Simulation summary

| formula | system | functional | remark | result |
|---|---|---|---|---|
| CsNiCl3-type CsCdBr3 | (10-10) surface plane, 13.2 Å film | r2SCAN meta-GGA | - | ionization potential 6.1 eV |
| AlAs | Se substitutional on As, 1 in 16 | PBE+D3 | doubtful | cell spin magnetic moment 0.060 μB; maximum local spin moment 0.001 μB |